PBEsol run on FeWB4 (space group Immm, No. 71) finished: atomic volume = 8.2 A^3/atom
PET-OMat-S (machine-learned potential) run on Sr3Ca3Pt3Ag2Au (space group C2, No. 5), +1.2% (100) biaxial strain finished: atomic volume = 27.3 A^3/atom